First-principles data

We ran r2SCAN meta-GGA on Al on Si's site in a stack of amorphous SiO2 between Ru(0001) electrodes with 1.1 more O per nm² (5.0 Å from the electrode's outer plane at interface 1, in the amorphous SiO2, at a site bonded to 4 O, 10.5×10¹³ per cm²) (remark: one site in one model; includes another atom's leaving its site; includes a wider rearrangement of the stack; not checked against measurements) and found that its formation energy at the electrode's Fermi level (against fcc Al and Si) is -0.45 eV. When the N_O substitutional defect in the TaN(001)/m-HfO2(001)/TaN(001) heterostructure (interface 1, 2.1 Å from the electrode's outermost plane, site bonded to 2 Hf and 1 Ta, 7.5×10¹³ /cm²) is calculated with LAK (remark: one site in one model; includes a wider rearrangement of the stack; not checked against measurements), the formation energy at the metal gate Fermi level, chemical potentials from N2 and O2 molecules is 2.58 eV. When an O vacancy in a stack of monoclinic HfO2(010) sandwiched between Pt(111) electrodes (site in the monoclinic-phase HfO2 film with 3 Hf bonds, 4.1 Å from the electrode's outermost plane at interface 1, 9.4×10¹³ cm⁻²) is calculated with HSE06 hybrid DFT (remark: one site in one model; the defect moves or rebonds away from this site; includes another atom's leaving its site; run without spin; not checked against measurements), the formation energy with EF at the electrode Fermi level, relative to O2 molecules is 2.35 eV, the O scavenging energy with the electrode interior taking up this site's O interstitially (negative = energy gain) is 3.51 eV and the ΔE_seg of O from this site to the nearer interface (negative = favourable) is 0.15 eV. We ran r2SCAN meta-GGA on Cl on O's site in a stack of monoclinic HfO2(001) between Ti3AlC(001) electrodes (2.2 Å from the electrode's outer plane at interface 1, at a site bonded to 2 Hf + 1 Ti, 7.5×10¹³ per cm²) (remark: one site in one model; the defect moves or rebonds away from this site; not checked against measurements) and found that its formation energy at the metal gate Fermi level, chemical potentials from Cl2 and O2 molecules is 4.22 eV. When an O vacancy in a stack of amorphous HfO2 and amorphous SiO2 between TiN(001) electrodes with 1.7 more O per nm² (6.5 Å from the electrode's outer plane at interface 2 (with the amorphous SiO2), in the amorphous SiO2, at a site bonded to 2 Si, 8.6×10¹³ per cm²) is calculated with LAK (remark: one site in one model; includes a wider rearrangement of the stack; not checked against measurements), the formation energy with EF at the electrode Fermi level, relative to O2 molecules is 5.06 eV, the O scavenging energy with the electrode interior taking up this site's O interstitially (negative = energy gain) is 6.80 eV, the reaction energy for O scavenging from this site by an existing N vacancy in the electrode (negative = exothermic) is 0.58 eV and the ΔE_seg of O from this site to the nearer interface (negative = favourable) is 2.30 eV. When a W vacancy in a stack of monoclinic HfO2(010) between W(110) electrodes (at interface 1 in the electrode's terminating plane, bound to 2 O + 8 W, defect density 9.4×10¹³ per cm²) is calculated with r2SCAN meta-GGA (remark: one site in one model; not checked against measurements), the formation energy at the electrode's Fermi level (against bcc W) is 0.67 eV. We ran r2SCAN meta-GGA on an O vacancy in a stack of monoclinic HfO2(010) sandwiched between Mo(110) electrodes, with an excess of 5.6 O per nm² (interface 1, 1.9 Å from the electrode's outermost plane, site bonded to 2 Hf and 1 Mo, 9.4×10¹³ /cm²) (remark: one site in one model; not checked against measurements) and found that its formation energy with EF at the electrode Fermi level, relative to O2 molecules is 4.98 eV, its O scavenging energy with the electrode interior taking up this site's O interstitially (negative = energy gain) is 4.13 eV and its ΔE_seg of O from this site to the nearer interface (negative = favourable) is 1.08 eV. We ran LAK on oxygen vacancy in a metal-insulator-metal structure with amorphous Al2O3 and Ru(0001) electrodes (distance to the outermost electrode plane 7.5 Å, interface 2, in am-Al2O3, coordination 3 Al, sheet density 10.5×10¹³ cm⁻²) (remark: one site in one model; includes a wider rearrangement of the stack; far spins add noise; not checked against measurements) and found that its formation energy with EF at the electrode Fermi level, relative to O2 molecules is 4.67 eV, its O scavenging energy with the electrode interior taking up this site's O interstitially (negative = energy gain) is 5.69 eV and its ΔE_seg of O from this site to the nearer interface (negative = favourable) is 1.54 eV.